Calculations on a neutral selenium vacancy (site 1 of 5) in NbW3S3Se5 in Pm, #6 (24 atoms per supercell) with r2SCAN+rVV10 (remark: doubtful: the average over energy may be far from the value at the Fermi level itself, and can even change the other way) yield a density of states within about 0.4 eV of the Fermi level of 0.153 states/eV per atom.

With HLE17, we obtain for the (100) surface plane of HfTaC2 in P4/nmm, #129 (9.6 Å slab) a density of states within about 0.2 eV of the Fermi level of 0.358 states/eV per atom.